Simulation summary

Compound, Case, Method, Remark, Result
reaction AlH2(hfac)* → AlH(hfac)* + H* on Ru(0001), hfac: hexafluoroacetylacetonate, rev-vdW-DF2, this method missed its lab check, reaction barrier measured from the adsorbed reactant 0.00 eV; transition-state energy relative to the gas-phase reactant -3.79 eV
surface reaction Al(CH3)3Cl_ads → Al(CH3)2Cl_ads + CH3_ads over Rh(111), -, rev-vdW-DF2, this method missed its lab check; a pose with a barely broken bond is lower; an earlier saddle may be higher, reaction barrier measured from the adsorbed reactant 0.08 eV
CH2NH2* → CH2NH* + H* on Mo(110), -, rev-vdW-DF2, this method missed its lab check, reaction barrier measured from the adsorbed reactant 0.88 eV
dissociation of adsorbed CH3NH2 into adsorbed CH2NH2 and H on the Al/Sc-terminated Al3Sc(111) surface, -, RPBE//rev-vdW-DF2, -, reaction barrier measured from the adsorbed reactant 1.58 eV; transition-state energy relative to the gas-phase reactant 0.94 eV
the reaction HCO* → CH* + O* on Al-terminated θ-CuAl2(001), -, rev-vdW-DF2, this method missed its lab check, reaction barrier measured from the adsorbed reactant 0.63 eV
elementary step cyclo[CH(SiCl2)CHCHCHCH]* → cyclo[CH(SiCl)CHCHCHCH]* + Cl* on the Ni/Si-terminated NiSi(111) surface, -, optB88-vdW//rev-vdW-DF2, the same calculation in rev-vdW-DF2 missed its lab check, reaction barrier measured from the adsorbed reactant 0.05 eV
SiH3SiH2SiH2(ads) → SiH3SiH2(ads) + SiH2(ads) on Mo3Si(110) with Si termination, -, r2SCAN+rVV10//rev-vdW-DF2, the same calculation in rev-vdW-DF2 missed its lab check; an adsorbate has partly split; further bonds break past the saddle, reaction barrier measured from the adsorbed reactant 0.24 eV
MoO(H2O)(NH)* dissociation to MoO(NH)* + H2O* on β-Mo2N(001) (Mo/N termination), -, optB88-vdW//rev-vdW-DF2, the same calculation in rev-vdW-DF2 missed its lab check, reaction barrier measured from the adsorbed reactant 0.55 eV
surface reaction SiCl3I(a) → SiCl3(a) + I(a) on the Si termination of HfSi(210) (unit cell axes b < c < a), -, RPBE//rev-vdW-DF2, "an adsorbate has partly split; the barrier may be too low, as DFT didn't follow the whole path; it probably has a faster way to split", reaction barrier measured from the adsorbed reactant 0.14 eV
surface reaction SiHF3* → SiF3* + H* on the Ni-terminated δ-Ni2Si(100) surface (axes b < a < c), -, optB88-vdW//rev-vdW-DF2, the same calculation in rev-vdW-DF2 missed its lab check; it probably has a faster way to split, reaction barrier measured from the adsorbed reactant 0.10 eV; transition-state energy relative to the gas-phase reactant -0.89 eV
the reaction IrCp(CO)2* → IrCp(CO)* + CO* on Ir(211), -, r2SCAN+rVV10//rev-vdW-DF2, the same calculation in rev-vdW-DF2 missed its lab check; a pose with a barely broken bond is lower; it probably has a faster way to split, reaction barrier measured from the adsorbed reactant 0.06 eV
SiICH3(ads) → CH3(ads) + SiI(ads) on Si-terminated t-MoSi2(112), -, RPBE//rev-vdW-DF2, the surface itself rearranges, reaction barrier measured from the adsorbed reactant 1.25 eV
the reaction CHCHCHCH* → CHCHCH* + CH* on N/Ti-terminated TiN(100), -, RPBE//rev-vdW-DF2, -, reaction barrier measured from the adsorbed reactant 2.40 eV
elementary step SiHF3* → SiHF2* + F* on the Si-terminated (011) surface of PtSi (axes b < a < c), -, RPBE//rev-vdW-DF2, "the reactant is unbound in this method, so this means little", reaction barrier measured from the adsorbed reactant 1.10 eV
"loss of one Cl atom from adsorbed NbCl3 to the surface, forming NbCl2* and Cl*, on Si-terminated NbSi2(10-12)", -, r2SCAN+rVV10//rev-vdW-DF2, the same calculation in rev-vdW-DF2 missed its lab check; the surface itself rearranges, reaction barrier measured from the adsorbed reactant 0.52 eV
"loss of one Br atom from adsorbed AlBr2Cl to the surface, forming AlBrCl* and Br*, on Al-terminated Al3Ti(110)", -, rev-vdW-DF2, this method missed its lab check, reaction barrier measured from the adsorbed reactant 0.12 eV; transition-state energy relative to the gas-phase reactant -2.04 eV
the reaction CH3C(N)NC(CH2)CH2O* → CH3C(N)NC(CH2)CHO* + H* on Cu(111), -, rev-vdW-DF2, this method missed its lab check, reaction barrier measured from the adsorbed reactant 0.89 eV
the reaction CNH2* → NH2* + C* on Ru/Si-terminated CsCl-type RuSi(110), -, rev-vdW-DF2, this method missed its lab check; the surface itself rearranges, reaction barrier measured from the adsorbed reactant 1.41 eV
reaction Ru(Me-amd)(CO)2* → Ru(Me-amd)(CO)* + CO* on Al-terminated RuAl(100), "Me-amd: N,N'-dimethylacetamidinate", rev-vdW-DF2, "this method missed its lab check; the saddle has no imaginary mode on a rigid slab; the barrier may be too low, as DFT didn't follow the whole path", reaction barrier measured from the adsorbed reactant 1.51 eV
"loss of one I atom from adsorbed CH3I to the surface, forming CH3* and I*, on Si-terminated WSi2(112) in the tetragonal phase", -, optB88-vdW//rev-vdW-DF2, the same calculation in rev-vdW-DF2 missed its lab check, reaction barrier measured from the adsorbed reactant 0.38 eV; transition-state energy relative to the gas-phase reactant -0.19 eV
elementary step HN(CH3)2* → CH3NHCH2* + H* on the Si-terminated (011) surface of MnP-type RhSi (axes b < a < c), -, optB88-vdW//rev-vdW-DF2, the same calculation in rev-vdW-DF2 missed its lab check, reaction barrier measured from the adsorbed reactant 1.53 eV; transition-state energy relative to the gas-phase reactant -0.09 eV
"loss of one F atom from adsorbed SiClF to the surface, forming SiCl* and F*, on Si-terminated TaSi2(10-12)", -, RPBE//rev-vdW-DF2, the surface itself rearranges, reaction barrier measured from the adsorbed reactant 0.54 eV
the reaction CH3CH(CH)NC(CH3)O* → CH3CH(C)NC(CH3)O* + H* on Co(0001), -, rev-vdW-DF2, this method missed its lab check, reaction barrier measured from the adsorbed reactant 0.42 eV
dissociation of adsorbed NH2NH into adsorbed NHNH and H on the Hf/N-terminated HfN(100) surface, -, r2SCAN+rVV10//rev-vdW-DF2, the same calculation in rev-vdW-DF2 missed its lab check; the program warned about an electronic state, reaction barrier measured from the adsorbed reactant 1.08 eV